Task: estimate the r2SCAN+U result for Ca2NiV2O9 in P-1.
Answer: theoretical band gap 0.35 eV

Q: What does G₀W₀@r2SCAN give for Na3Al2H9 in P63/m?
A: The theoretical band gap by G0W0 is 5.56 eV.

Q: What does r²SCAN give for CsS₆Sc₃Th₂(0001) in P3̄m1?
A: The surface energy is 0.36 J/m².

Task: estimate the r²SCAN result for Ga₂GeSr₅ in I4/mcm.
Answer: energy of formation -0.46 eV per atom

Task: estimate the r²SCAN result for BiTi₂ in I4₁/acd.
Answer: energy of formation -0.24 eV per atom

Q: What does r²SCAN give for NdPtSb in F4̄3m?
A: The bulk modulus is 100 GPa.

Task: estimate the HSE result for O₉Si₄Sr in Ama2.
Answer: theoretical least direct gap 6.61 eV, density 2.84 g/cm³ and energy above competing phases 47 meV/atom

Task: estimate the r²SCAN result for BaBrH₃Mg(001) in Pnma.
Answer: ionization potential 5.61 eV

Task: estimate the r²SCAN result for EuWO₄ (europium(II) tungstate) in I4₁/a.
Answer: shear modulus 37 GPa and Young's modulus 95 GPa

Q: What does r²SCAN give for Al₃Co₄Si in P4/mmm?
A: The theoretical band gap is 0.00 eV.

Task: estimate the r2SCAN+rVV10 result for Al₂C₉O₄Si₉(0001) in P3m1.
Answer: semilocal ionisation energy 6.11 eV and semilocal electron affinity 5.24 eV

Task: estimate the r²SCAN result for HfLu₃N₄ in R3̄m.
Answer: net moment 0.00 μB per atom